DFT results

formula	symmetry	method	result
LaAg2Zn10	Fmmm	r2SCAN	mean Bader basin volume V_Bader of La 22.4 Å3; mean Bader basin volume V_Bader of Ag 18.1 Å3; mean Bader basin volume V_Bader of Zn 15.6 Å3
RbTl3Br6	P21/c	r2SCAN+rVV10	mean Bader basin volume V_Bader of Rb 28.6 Å3; mean Bader basin volume V_Bader of Tl 28.2 Å3; mean Bader basin volume V_Bader of Br 38.8 Å3
MgPd3Pt6	#11	r2SCAN	mean Bader basin volume V_Bader of Mg 4.9 Å3; mean Bader basin volume V_Bader of Pd 14.0 Å3; mean Bader basin volume V_Bader of Pt 17.4 Å3
Hf2IrIn	#123	r2SCAN	mean Bader basin volume V_Bader of Hf 15.1 Å3; mean Bader basin volume V_Bader of Ir 22.4 Å3; mean Bader basin volume V_Bader of In 24.8 Å3
TiRuCl6	P31m	r2SCAN+U+rVV10	mean Bader basin volume V_Bader of Ti 8.3 Å3; mean Bader basin volume V_Bader of Ru 13.6 Å3; mean Bader basin volume V_Bader of Cl 27.3 Å3
CaCu5In2	#71	r2SCAN	mean Bader basin volume V_Bader of Ca 14.1 Å3; mean Bader basin volume V_Bader of Cu 16.1 Å3; mean Bader basin volume V_Bader of In 22.8 Å3
β-sodium manganese(III) oxide	-	r2SCAN+U	mean Bader basin volume V_Bader of Na 7.6 Å3; mean Bader basin volume V_Bader of Mn 8.3 Å3; mean Bader basin volume V_Bader of O 13.6 Å3
Ba4TiP4	#218	r2SCAN+rVV10	mean Bader basin volume V_Bader of Ba 29.5 Å3; mean Bader basin volume V_Bader of Ti 10.8 Å3; mean Bader basin volume V_Bader of P 39.2 Å3
RhF3	Cmc21	r2SCAN	mean Bader basin volume V_Bader of Rh 12.4 Å3; mean Bader basin volume V_Bader of F 13.2 Å3
KTlAg2Br6	#146	r2SCAN+rVV10	mean Bader basin volume V_Bader of K 21.3 Å3; mean Bader basin volume V_Bader of Tl 20.1 Å3; mean Bader basin volume V_Bader of Ag 20.2 Å3; mean Bader basin volume V_Bader of Br 35.9 Å3
LiSrGdSe3	C2/m	r2SCAN+rVV10	mean Bader basin volume V_Bader of Li 4.0 Å3; mean Bader basin volume V_Bader of Sr 19.5 Å3; mean Bader basin volume V_Bader of Gd 17.2 Å3; mean Bader basin volume V_Bader of Se 37.6 Å3
Zr2VPd9	#123	r2SCAN	mean Bader basin volume V_Bader of Zr 12.4 Å3; mean Bader basin volume V_Bader of V 10.6 Å3; mean Bader basin volume V_Bader of Pd 16.8 Å3